DFT results

1. HfY$_2$CaP$_4$ (space group No. 10), V$_{\mathrm{Y}}^{0}$ defect (site 2 of 2), 32-atom cell: rev-vdW-DF2 density of states within about 0.4 eV of the Fermi level 0.375 states/eV per atom
2. MoTaSe$_3$Te (space group No. 25), Mo$_{\mathrm{Ta}}^{0}$ defect (next to 6 Se), 24-atom cell: optB86b-vdW (remark: doubtful: the cell's symmetry or starting geometry may have kept it from a lower structure) density of states within about 0.4 eV of the Fermi level 0.561 states/eV per atom